Calculated properties

Zr6C2NS3 (space group C2/m) / r2SCAN / 46 component of the elastic stiffness tensor in Voigt notation: 29.4 GPa
In₂TaF₈ (space group P1̄) / r²SCAN+rVV10 / 11 component of the elastic stiffness tensor in Voigt notation: 77.4 GPa / 12 component of the elastic stiffness tensor in Voigt notation: 14.7 GPa / 13 component of the elastic stiffness tensor in Voigt notation: 10.1 GPa / 22 component of the elastic stiffness tensor in Voigt notation: 46.0 GPa / 23 component of the elastic stiffness tensor in Voigt notation: 27.0 GPa / 33 component of the elastic stiffness tensor in Voigt notation: 61.0 GPa
NiRhRuO₆ (space group P3̄1c) / r²SCAN+U / 11 component of the elastic stiffness tensor in Voigt notation: 312 GPa / 12 component of the elastic stiffness tensor in Voigt notation: 119 GPa / 13 component of the elastic stiffness tensor in Voigt notation: 98.5 GPa / 33 component of the elastic stiffness tensor in Voigt notation: 175 GPa / 44 component of the elastic stiffness tensor in Voigt notation: 80.2 GPa / 15 component of the elastic stiffness tensor in Voigt notation: -16.2 GPa
ThAu₂ (space group P6/mmm) / r2SCAN / 11 component of the elastic stiffness tensor in Voigt notation: 207 GPa / 12 component of the elastic stiffness tensor in Voigt notation: 135 GPa / 13 component of the elastic stiffness tensor in Voigt notation: 81.0 GPa / 33 component of the elastic stiffness tensor in Voigt notation: 119 GPa / 44 component of the elastic stiffness tensor in Voigt notation: 32.6 GPa
Ca₂Pt₂Zn₃ (space group C2/m) / r2SCAN / 46 component of the elastic stiffness tensor in Voigt notation: 1.9 GPa
TiNb₂Mo (space group Immm) / r2SCAN / 44 component of the elastic stiffness tensor in Voigt notation: 82.8 GPa / 55 component of the elastic stiffness tensor in Voigt notation: 65.2 GPa / 66 component of the elastic stiffness tensor in Voigt notation: 18.5 GPa
ZrPd₂Pt₈ (space group C2/m) / r2SCAN / 44 component of the elastic stiffness tensor in Voigt notation: 105 GPa / 55 component of the elastic stiffness tensor in Voigt notation: 62.0 GPa / 66 component of the elastic stiffness tensor in Voigt notation: 96.7 GPa / 15 component of the elastic stiffness tensor in Voigt notation: -11.5 GPa / 25 component of the elastic stiffness tensor in Voigt notation: 1.6 GPa / 35 component of the elastic stiffness tensor in Voigt notation: 8.1 GPa
Pd2GeO6 (space group C2/m) / r²SCAN+rVV10 / 44 component of the elastic stiffness tensor in Voigt notation: 73.6 GPa / 55 component of the elastic stiffness tensor in Voigt notation: 95.0 GPa / 66 component of the elastic stiffness tensor in Voigt notation: 82.7 GPa / 15 component of the elastic stiffness tensor in Voigt notation: 80.1 GPa / 25 component of the elastic stiffness tensor in Voigt notation: 36.0 GPa / 35 component of the elastic stiffness tensor in Voigt notation: 86.6 GPa
CdSeO4·H2O (space group P21/c) / r2SCAN / 44 component of the elastic stiffness tensor in Voigt notation: 28.6 GPa / 55 component of the elastic stiffness tensor in Voigt notation: 27.8 GPa / 66 component of the elastic stiffness tensor in Voigt notation: 13.0 GPa / 15 component of the elastic stiffness tensor in Voigt notation: 22.1 GPa / 25 component of the elastic stiffness tensor in Voigt notation: 2.3 GPa / 35 component of the elastic stiffness tensor in Voigt notation: 11.8 GPa
Ti₄CrBi₂ (space group I4/mcm) / r2SCAN / 11 component of the elastic stiffness tensor in Voigt notation: 145 GPa / 12 component of the elastic stiffness tensor in Voigt notation: 43.0 GPa / 13 component of the elastic stiffness tensor in Voigt notation: 37.6 GPa / 33 component of the elastic stiffness tensor in Voigt notation: 123 GPa / 44 component of the elastic stiffness tensor in Voigt notation: 43.3 GPa / 66 component of the elastic stiffness tensor in Voigt notation: 62.1 GPa
Ti₅VC₅ (space group C2/m) / r2SCAN / 44 component of the elastic stiffness tensor in Voigt notation: 145 GPa / 55 component of the elastic stiffness tensor in Voigt notation: 171 GPa / 66 component of the elastic stiffness tensor in Voigt notation: 145 GPa / 15 component of the elastic stiffness tensor in Voigt notation: -5.0 GPa / 25 component of the elastic stiffness tensor in Voigt notation: -0.5 GPa / 35 component of the elastic stiffness tensor in Voigt notation: 3.5 GPa
MgV₄O₁₀ (space group P1̄) / r²SCAN+U / 24 component of the elastic stiffness tensor in Voigt notation: -1.0 GPa / 25 component of the elastic stiffness tensor in Voigt notation: -7.0 GPa / 26 component of the elastic stiffness tensor in Voigt notation: 15.5 GPa / 34 component of the elastic stiffness tensor in Voigt notation: 1.8 GPa / 35 component of the elastic stiffness tensor in Voigt notation: 4.9 GPa / 36 component of the elastic stiffness tensor in Voigt notation: 8.1 GPa
Ca₂PtIn₆ (space group P3̄m1) / r2SCAN / 11 component of the elastic stiffness tensor in Voigt notation: 77.9 GPa / 12 component of the elastic stiffness tensor in Voigt notation: 40.7 GPa / 13 component of the elastic stiffness tensor in Voigt notation: 51.6 GPa / 33 component of the elastic stiffness tensor in Voigt notation: 70.3 GPa / 44 component of the elastic stiffness tensor in Voigt notation: 16.0 GPa / 14 component of the elastic stiffness tensor in Voigt notation: -3.2 GPa
Ca₅Ga₆O₁₄ (space group Cmc2₁) / r2SCAN / 44 component of the elastic stiffness tensor in Voigt notation: 47.8 GPa / 55 component of the elastic stiffness tensor in Voigt notation: 24.4 GPa / 66 component of the elastic stiffness tensor in Voigt notation: 30.9 GPa
CaSc₂Pd₄Ge₄ (space group Immm) / r2SCAN / 11 component of the elastic stiffness tensor in Voigt notation: 184 GPa / 12 component of the elastic stiffness tensor in Voigt notation: 78.5 GPa / 13 component of the elastic stiffness tensor in Voigt notation: 85.9 GPa / 22 component of the elastic stiffness tensor in Voigt notation: 231 GPa / 23 component of the elastic stiffness tensor in Voigt notation: 64.8 GPa / 33 component of the elastic stiffness tensor in Voigt notation: 224 GPa
MoPt₅ (space group Cmmm) / r2SCAN / 44 component of the elastic stiffness tensor in Voigt notation: 92.3 GPa / 55 component of the elastic stiffness tensor in Voigt notation: 134 GPa / 66 component of the elastic stiffness tensor in Voigt notation: 108 GPa
Fe₂Pd₃Pt₂ (space group C2/m) / r2SCAN / 44 component of the elastic stiffness tensor in Voigt notation: 89.9 GPa / 55 component of the elastic stiffness tensor in Voigt notation: 62.6 GPa / 66 component of the elastic stiffness tensor in Voigt notation: 104 GPa / 15 component of the elastic stiffness tensor in Voigt notation: -22.0 GPa / 25 component of the elastic stiffness tensor in Voigt notation: 5.9 GPa / 35 component of the elastic stiffness tensor in Voigt notation: 28.6 GPa
Y₃GeSe₂ (space group Immm) / r2SCAN / 44 component of the elastic stiffness tensor in Voigt notation: 38.2 GPa / 55 component of the elastic stiffness tensor in Voigt notation: 74.9 GPa / 66 component of the elastic stiffness tensor in Voigt notation: 39.5 GPa
HfCoNiPt (space group Pmmm) / r2SCAN / 44 component of the elastic stiffness tensor in Voigt notation: 139 GPa / 55 component of the elastic stiffness tensor in Voigt notation: 135 GPa / 66 component of the elastic stiffness tensor in Voigt notation: 146 GPa
C₁₄H₂₄N₆Rb₂ (space group P1̄) / r²SCAN+rVV10 / 24 component of the elastic stiffness tensor in Voigt notation: -0.8 GPa / 25 component of the elastic stiffness tensor in Voigt notation: 0.6 GPa / 26 component of the elastic stiffness tensor in Voigt notation: 4.5 GPa / 34 component of the elastic stiffness tensor in Voigt notation: 0.7 GPa / 35 component of the elastic stiffness tensor in Voigt notation: 0.0 GPa / 36 component of the elastic stiffness tensor in Voigt notation: -2.7 GPa
bismuth copper oxytelluride (space group P4/nmm) / r2SCAN / 11 component of the elastic stiffness tensor in Voigt notation: 139 GPa / 12 component of the elastic stiffness tensor in Voigt notation: 48.3 GPa / 13 component of the elastic stiffness tensor in Voigt notation: 52.4 GPa / 33 component of the elastic stiffness tensor in Voigt notation: 101 GPa / 66 component of the elastic stiffness tensor in Voigt notation: 34.1 GPa
lithium superoxide (space group Pbca) / r2SCAN / 44 component of the elastic stiffness tensor in Voigt notation: 21.9 GPa / 55 component of the elastic stiffness tensor in Voigt notation: 45.4 GPa / 66 component of the elastic stiffness tensor in Voigt notation: 11.0 GPa
lanthanum indate (space group P2₁/m) / r2SCAN / 11 component of the elastic stiffness tensor in Voigt notation: 136 GPa / 12 component of the elastic stiffness tensor in Voigt notation: 98.7 GPa / 13 component of the elastic stiffness tensor in Voigt notation: 71.9 GPa / 22 component of the elastic stiffness tensor in Voigt notation: 219 GPa / 23 component of the elastic stiffness tensor in Voigt notation: 82.6 GPa / 33 component of the elastic stiffness tensor in Voigt notation: 140 GPa
ScZr₂Sb (space group Cmcm) / r2SCAN / 11 component of the elastic stiffness tensor in Voigt notation: 115 GPa / 12 component of the elastic stiffness tensor in Voigt notation: 53.1 GPa / 13 component of the elastic stiffness tensor in Voigt notation: 73.7 GPa / 22 component of the elastic stiffness tensor in Voigt notation: 181 GPa / 23 component of the elastic stiffness tensor in Voigt notation: 55.0 GPa / 33 component of the elastic stiffness tensor in Voigt notation: 119 GPa